Simulation summary

KTl2VO4 (Pmn21)
functional: r2SCAN+rVV10
electrons per atom (filled shells, K 3p): 5.9
band centre from the valence band top (filled shells, K 3p): -12.42 eV
electrons per atom (filled shells, Tl 6s): 1.7
band centre from the valence band top (filled shells, Tl 6s): -3.74 eV
electrons per atom (filled shells, Tl 6p): 0.7
band centre from the valence band top (filled shells, Tl 6p): -2.92 eV

hexagonal MnCo5Ge3 (P63/mcm, No. 193)
functional: r2SCAN
electrons per atom (filled shells, Ge 4p): 3.1
band centre from the Fermi level (filled shells, Ge 4p): -4.57 eV

Mn2FeGa3 (Cmce)
functional: r2SCAN
electrons per atom (filled shells, Mn 3d): 5.7
band centre from the Fermi level (filled shells, Mn 3d): -2.59 eV
electrons per atom (filled shells, Fe 3d): 6.8
band centre from the Fermi level (filled shells, Fe 3d): -2.64 eV
electrons per atom (filled shells, Ga 4s): 1.1
band centre from the Fermi level (filled shells, Ga 4s): -7.38 eV

triclinic C7H12O10PbS (P-1, No. 2)
functional: r2SCAN+rVV10
electrons per atom (filled shells, Pb 6s): 1.9
band centre from the valence band top (filled shells, Pb 6s): -5.33 eV
electrons per atom (filled shells, Pb 6p): 0.8
band centre from the valence band top (filled shells, Pb 6p): -4.08 eV
electrons per atom (filled shells, H 1s): 0.4
band centre from the valence band top (filled shells, H 1s): -6.90 eV

LaYIr2Al (Imm2)
functional: r2SCAN
electrons per atom (filled shells, Ir 5d): 8.1
band centre from the Fermi level (filled shells, Ir 5d): -2.74 eV
electrons per atom (filled shells, Al 3p): 2.1
band centre from the Fermi level (filled shells, Al 3p): -3.29 eV

C7H11Cl3O (P-1)
functional: r2SCAN+rVV10
electrons per atom (filled shells, C 2p): 2.8
band centre from the valence band top (filled shells, C 2p): -4.72 eV
electrons per atom (filled shells, H 1s): 0.7
band centre from the valence band top (filled shells, H 1s): -4.76 eV
electrons per atom (filled shells, O 2p): 4.6
band centre from the valence band top (filled shells, O 2p): -3.25 eV

rhombohedral Ba8AsP3Br4 (R-3m, No. 166)
functional: r2SCAN+rVV10
electrons per atom (filled shells, Ba 5p): 6.0
band centre from the valence band top (filled shells, Ba 5p): -12.80 eV
electrons per atom (filled shells, As 4s): 1.8
band centre from the valence band top (filled shells, As 4s): -8.23 eV
electrons per atom (filled shells, As 4p): 5.0
band centre from the valence band top (filled shells, As 4p): -0.31 eV

monoclinic Ba2MgPt2In3 (Cm, No. 8)
functional: r2SCAN
electrons per atom (filled shells, Ba 5p): 6.0
band centre from the Fermi level (filled shells, Ba 5p): -13.86 eV
electrons per atom (filled shells, Pt 5d): 9.2
band centre from the Fermi level (filled shells, Pt 5d): -3.13 eV
electrons per atom (filled shells, In 5s): 1.4
band centre from the Fermi level (filled shells, In 5s): -5.48 eV

orthorhombic K2YbMoO4(PO4) (Ibca, No. 73)
functional: r2SCAN
electrons per atom (filled shells, Mo 4d): 3.4
band centre from the valence band top (filled shells, Mo 4d): -3.92 eV
electrons per atom (filled shells, P 3p): 1.0
band centre from the valence band top (filled shells, P 3p): -4.89 eV
electrons per atom (filled shells, O 2p): 4.9
band centre from the valence band top (filled shells, O 2p): -2.38 eV

monoclinic CaN2 (C2/c, No. 15)
functional: r2SCAN
electrons per atom (filled shells, N 2p): 3.8
band centre from the Fermi level (filled shells, N 2p): -5.95 eV

orthorhombic ordered Cs0.5Li0.5PO3 (Fdd2, No. 43)
functional: r2SCAN
electrons per atom (filled shells, Cs 5p): 6.0
band centre from the valence band top (filled shells, Cs 5p): -5.48 eV
electrons per atom (filled shells, P 3p): 1.2
band centre from the valence band top (filled shells, P 3p): -5.34 eV
electrons per atom (filled shells, O 2p): 5.1
band centre from the valence band top (filled shells, O 2p): -2.57 eV

rhombohedral MgTe (R-3m, No. 166)
functional: r2SCAN+rVV10
electrons per atom (filled shells, Te 5s): 1.9
band centre from the valence band top (filled shells, Te 5s): -10.11 eV
electrons per atom (filled shells, Te 5p): 5.3
band centre from the valence band top (filled shells, Te 5p): -1.61 eV